DFT results

We ran HSE06 on calcium tin selenide (CaSn₂Se₃) in P3̄m1 and found that its calculated electronic band gap is 0.72 eV. We ran HSE06 on GeLiP in P3m1 and found that its calculated lowest direct bandgap is 2.358 eV. When Ge₄Pb₃Si in Amm2 is calculated with PBEsol, the Debye characteristic temperature from elastic data is 186.0 K. We ran HSE06 on the Sr-Pt-Pb compound SrPtPb₃ in I4mm (P = 5 GPa) and found that its V/N is 27.0 A^3/atom. When gadolinium copper manganese germanide (GdCuMnGe₂) in I4̄m2 is calculated with HISS, the V/N is 18.2 A^3/atom. When Au₂HgS₃SiTe in Cm is calculated with PBEsol (remark: without LO-TO splitting), the highest phonon wavenumber at q = 0 (without LO–TO splitting) is 495 cm-1. We ran LDA on the Zn-Pt-In compound ZnPt₂In in Pmm2 (biaxial ε∥ = +1%, (010) plane) and found that its V/N is 15.5 A^3/atom. We ran HSE06 on Na2ThP2 in P-3m1 (+4.5% uniaxial strain along [0001], other dimensions held) and found that its calculated electronic band gap is 1.93 eV. We ran HSE06 on the Y-Ag compound Y₂Ag in I4/mcm and found that its calculated electronic band gap is 0.00 eV. We ran LAK on Al₂PSb in R3m (biaxial ε∥ = +2.4%, (0001) plane) and found that its elastic strain energy is 12.88 meV/atom and its half-trace of the in-plane stress tensor (compression negative) is 3.272 GPa. When C₂GeSn in Cmmm is calculated with SOGGA11, the static dielectric constant ε0 is 12.8. We ran SevenNet-l3i5 (machine-learned potential) on indium aluminum selenide (InAlSe₂) in Cc and found that its V/N is 28.0 A^3/atom.